MgZnGe2O6 in R3, +2.4% uniaxial strain along [11-20] by LDA → CBM effective mass 0.27 m₀